{"compound": "surface reaction MoBr4_ads → MoBr3_ads + Br_ads on Mo(110) with 10.7 × 10¹⁴ cm⁻² of preadsorbed H", "system": "1.12 nm² cell", "method": "r2SCAN+rVV10//rev-vdW-DF2", "remark": "the same calculation in rev-vdW-DF2 missed its lab check on clean surfaces' barriers; any barrier to entering the layer is left out", "energy of the transition state relative to the gas-phase reactant [eV]": -4.41}
{"compound": "SiH2F2(ads) → SiH2F(ads) + F(ads) on the Rh(100) surface", "method": "optB88-vdW//rev-vdW-DF2", "remark": "the same calculation in rev-vdW-DF2 missed its lab check; the path may rise further; it probably has a faster way to split; only an estimate, as no saddle converged; a reactant or product has no intact minimum; further bonds break past the saddle", "energy of the transition state relative to the gas-phase reactant [eV]": -0.28}
{"compound": "surface reaction CH3OH_ads → CH3O_ads + H_ads on Ru(0001) with 2.9 × 10¹⁴ cm⁻² of preadsorbed CH2CHCH2", "system": "1.02 nm² cell", "method": "r2SCAN+rVV10//rev-vdW-DF2", "remark": "the same calculation in rev-vdW-DF2 missed its lab check on clean surfaces' barriers; any barrier to entering the layer is left out", "energy of the transition state relative to the gas-phase reactant [eV]": -0.14}
{"compound": "reaction Ir(C2H4)2(Cp)* → Ir(C2H4)2* + (Cp)* on Ir(211)", "method": "optB88-vdW//rev-vdW-DF2", "remark": "the same calculation in rev-vdW-DF2 missed its lab check; the saddle has no imaginary mode on a rigid slab; it probably has a faster way to split", "energy of the transition state relative to the gas-phase reactant [eV]": -4.70}